Formula  Space group  Case  Theory  Remark  Result
vanadium disilicide (VSi2)  P6222  S bound to the V vacancy, S next to 6 Si and 1 V, including the vacancy's formation, S taken from H2S with release of H2, removed V referred to the pure element  r2SCAN+rVV10 on rescaled r2SCAN geometries  not checked against measurements  solution energy (without zero-point energy) 5.12 eV; solution energy (with zero-point energy from r2SCAN) 5.04 eV
Ru(10-10) with a terrace Cl density of 1.1 per nm²  -  etch step *RuOCl2 + *Cl → RuOCl3(g) (the Ru is an adatom, and takes Cl from the terrace), 0.92 nm² cell  transition-state theory on RPBE//r2SCAN+rVV10  not checked against measurements; its electronic state is in doubt; r2SCAN+rVV10's magnetism here may be an artefact; the products lie above the transition state  log10 of the rate constant of crossing the barrier in s⁻¹ (25 °C) 4.1; log10 of the rate constant of crossing the barrier in s⁻¹ (250 °C) 7.8; log10 of the rate constant of crossing the barrier in s⁻¹ (600 °C) 9.8
osmium monosilicide (OsSi)  Pm-3m  self-supporting film (orientation (110), thickness 1.25 nm), 6 atomic layers  r2SCAN  -  relaxed interlayer spacing (layers 1 and 2 from the top) 2.066 Å; relaxed interlayer spacing (layers 2 and 3 from the top) 2.073 Å; relaxed interlayer spacing (layers 3 and 4 from the top) 2.071 Å
pristine Ir(111) surface  -  reaction Mo(CO)6 → Mo(CO)5* + CO* (dissociative adsorption), 1.02 nm² cell  r2SCAN+rVV10  not checked against measurements  reaction energy (from the separated reactants to the product, at the best site found) -3.93 eV